DFT results

Formula & Symmetry & System & Method & Remark & Result \\
\hline
GaInN$_{4}$ZnZr & No. 6 & - & PET-OMAD-S (machine-learned potential) & - & shear modulus (Hill average) 51.35 GPa; Young's modulus (Hill average) 137.6 GPa; Poisson's ratio (Hill average) 0.340; longitudinal speed of sound in a polycrystal 5.875 km/s; transverse speed of sound in a polycrystal 2.895 km/s; elastic Debye temperature 406.9 K \\
GaMgNi$_{2}$ & No. 123 & - & GGA-PBEsol & - & elastic constant C13 111.1 GPa; elastic constant C33 128.4 GPa; elastic constant C44 92.98 GPa; Drude plasma energy (mean over directions) 6.428 eV; Drude plasma energy (in the basal plane) 6.571 eV; Drude plasma energy (along c) 6.133 eV \\
Ba$_{2}$LaO$_{6}$Ta & No. 148 & +1.2% biaxial strain in the (10-10) plane & MACE-MPA-0 (machine-learned potential) & - & energy relative to the unstrained cell 1.402 meV/atom; mean in-plane stress, positive in tension 1.823 GPa \\
Ga4NP2Sb & P3m1 & -2% uniaxial strain along [1-100] & GGA-PBEsol & - & density of states within about 0.2 eV of the Fermi level 0.152 states/eV per atom; energy relative to the unstrained cell 1.932 meV/atom; uniaxial stress, positive in tension -1.758 GPa \\
Al$_{2}$Au$_{2}$S$_{3}$Se & No. 8 & - & GGA-PBEsol & doubtful & hole mass (harmonic mean over directions) 0.442 m_e \\
BSeTiZr & No. 160 & - & AM05 & - & density of states within about 0.2 eV of the Fermi level 0.494 states/eV per atom; mean Fermi velocity 3.631 10⁵ m/s \\
AuMgZn$_{2}$ & No. 139 & - & r2SCAN meta-GGA & - & lattice constant a 4.021 Å; lattice constant c 7.751 Å; density 9.329 g/cm³; mean distance to the nearest neighbour 2.792 Å \\
Be$_{3}$S$_{8}$Zn$_{5}$ & No. 156 & - & r2SCAN+D3(BJ)+SOC & doubtful: it includes the strain energy of another functional's geometry & energy of formation -1.1 eV per atom \\
AuIrMoV & No. 47 & - & r2SCAN+SOC & - & density of states within about 0.2 eV of the Fermi level 0.634 states/eV per atom; mean Fermi velocity 3.997 10⁵ m/s \\
CGe$_{3}$Sn$_{2}$ & No. 8 & - & GGA-PBEsol & without LO-TO splitting & top optical phonon 605 cm⁻¹ \\
lithium stannate & No. 65 & +2.4% uniaxial strain along [100], other dimensions held & HSE06 hybrid DFT & without LO-TO splitting & top optical phonon 633 cm⁻¹ \\
AgK$_{3}$Na$_{2}$Te$_{3}$ & No. 38 & - & r2SCAN meta-GGA & - & density 3.765 g/cm³; mean distance to the nearest neighbour 3.182 Å; lattice constant a 5.103 Å; lattice constant b 14.37 Å; lattice constant c 7.865 Å; mean distance from Na to its 12 nearest neighbours 3.596 Å \\
GeLi$_{2}$Se$_{3}$ & No. 44 & - & PET-MAD-S 1.6 (machine-learned potential) & without LO-TO splitting & top optical phonon 363 cm⁻¹ \\
CdLaLiSc & No. 216 & - & HSE03 & - & bulk modulus 44 GPa \\
Mg2AsSbO6 & R-3 & - & r2SCAN meta-GGA & - & density 4.829 g/cm³; mean distance to the nearest neighbour 2.022 Å; lattice constant a 5.262 Å; lattice constant c 14.68 Å; mean distance from the As site to its 6 nearest neighbours 2.159 Å \\
La$_{6}$MnN$_{2}$Zn & No. 139 & +2.4% biaxial strain in the (110) plane & GGA-PBEsol & - & density of states within about 0.2 eV of the Fermi level 1.012 states/eV per atom; spin polarisation near the Fermi level -8.34 %; largest spin moment on one atom 3.891 μB; energy relative to the unstrained cell 7.836 meV/atom; mean in-plane stress, positive in tension 2.161 GPa \\